TaRu<sub>2</sub>Pt [P4/mmm], neutral Pt monovacancy, 32-atom supercell, elemental reference states by N12 (remark: doubtful: it includes the strain energy of another functional's geometry) -> defect formation energy 4.23 eV
Hf2ZrS2Se4 [P-3m1], Ta substituting for Zr, 1 in 4 by DFT-LDA (remark: doubtful) -> total spin magnetic moment of the cell 0.288 μ_B, maximum site-projected spin moment 0.086 μ_B
FrInO<sub>2</sub> (110) surface [I-42d], 15.7 Å slab by MS-PBEl (remark: doubtful: it includes the strain energy of another functional's geometry) -> surface energy 0.56 J/m²
CsRb<sub>2</sub>LaF<sub>6</sub> (010) surface [C2/m], 10.5 Å slab by r2SCAN+SOC -> ionisation energy 7.33 eV
YAuSi [P6<sub>3</sub>/mmc], neutral Y monovacancy, 24-atom supercell, elemental reference states by r2SCAN+D3(BJ)-ATM+SOC (remark: doubtful: it includes the strain energy of another functional's geometry) -> defect formation energy 4.59 eV
Cr<sub>2</sub>RhN [P-6m2], neutral Cr on the Rh site, simulation box of 36 atoms by r2SCAN meta-GGA -> density of states within about 0.4 eV of the Fermi energy 0.848 states/eV per atom
TiTa<sub>2</sub>Nb<sub>3</sub>C<sub>3</sub> [R3] by OFR2 -> density of states within about 0.4 eV of the Fermi energy 0.551 states/eV per atom
CsCaInBr<sub>6</sub> [P312], K at the Cs position, sublattice concentration 1/6 by r2SCAN meta-GGA -> energy of substitution 0.35 eV
TaMo<sub>3</sub>S<sub>4</sub>Se<sub>4</sub> [P1], As at the Se position (site 3 of 4), sublattice concentration 1/8 by r2SCAN+D3(BJ) -> a-axis length 3.286 Å, lattice constant b 5.688 Å, c lattice constant 12.90 Å, doped-site bond distance d<sub>avg</sub>, averaged over the 3 nearest neighbours 2.526 Å, relative variation of the volume per atom -0.908 %
ordered Ga<sub>0.5</sub>Al<sub>0.5</sub>As<sub>0.5</sub>Sb<sub>0.5</sub> (010) surface [Pmm2], 18.8 Å slab by HSE06 hybrid DFT -> average distance from each atom to its closest neighbor 2.530 Å, film thickness measured between the outermost atomic centers 17.55 Å, smallest interatomic separation 2.426 Å
ZrCo<sub>2</sub>P<sub>2</sub> (100) surface [I4/mmm], 3.7 Å slab by DFT (PBEsol) -> average distance from each atom to its closest neighbor 2.261 Å, film thickness measured between the outermost atomic centers 2.796 Å, smallest interatomic separation 2.138 Å
Li<sub>3</sub>Ba<sub>2</sub>TaN<sub>4</sub> (001) surface [C2/c], 4.8 Å slab by GW (G0W0@PBEsol) -> calculated lowest direct band-gap energy E<sub>dir</sub> 2.485 eV
LaPt4Al3 [C2/m] by rSCAN -> reflectance at 589 nm 65.54 %, index of refraction at 589 nm 2.142, k (589 nm) 3.871, index of refraction at 193 nm 1.726, k (193 nm) 1.637
YCuSb<sub>2</sub> (100) surface [P4/nmm], 8.5 Å slab by r2SCAN meta-GGA -> density of states within about 0.2 eV of the Fermi energy 0.441 states/eV per atom
La<sub>2</sub>Zn<sub>5</sub>Al<sub>3</sub> [P-4m2], neutral He interstitial defect, 30-atom supercell, elemental reference states by DFT (PBEsol) -> defect formation energy 1.77 eV
InAl2As3 [Pmn21] by r2SCAN+rVV10 -> ΔE<sub>f</sub> -0.51 eV atom⁻¹
Ti<sub>6</sub>InSb<sub>2</sub> [P-62m] by optB88-vdW -> density of states within about 0.4 eV of the Fermi energy 0.838 states/eV per atom
Al<sub>2</sub>In<sub>4</sub>N<sub>5</sub>As [Cm] by r2SCAN meta-GGA -> electron band mass 0.09 m_0
TiPd2Sn [I4/mmm] by rev-vdW-DF2 -> calculated E<sub>gap</sub> 0.00 eV
AgTl<sub>2</sub>CrCl<sub>6</sub> (010) surface [C2/m], 13.8 Å slab by HSE06 hybrid DFT -> maximum site-projected spin moment 2.852 μ_B
Sr<sub>2</sub>Ca<sub>2</sub>S<sub>3</sub>O [Imm2] by vdW-DF-C09 (remark: doubtful: the cell and its end members may not have kept one structure) -> enthalpy of mixing ΔH<sub>mix</sub> from the I41/amd end members SrCaO<sub>2</sub> and SrCaS<sub>2</sub> 119.8 meV per atom
Ti<sub>4</sub>InBiN<sub>2</sub> [P-6m2], P at the N position, sublattice concentration 1/8 by DFT (PBEsol) -> energy of substitution 2.04 eV
Ta<sub>3</sub>WMo (110) surface [C2/m], 8.6 Å slab by r2SCAN+SOC (remark: doubtful: it includes the strain energy of another functional's geometry) -> surface energy 3.25 J/m²
Rb<sub>2</sub>NaP [P6<sub>3</sub>/mmc] by vdW-DF2 -> calculated E<sub>gap</sub> 0.20 eV